Calculated properties

vdW-DF3-opt1 gives hexagonal KIBr<sub>2</sub> (space group P6<sub>3</sub>/mmc) a calculated direct gap E<sub>g</sub>,dir of 1.534 eV.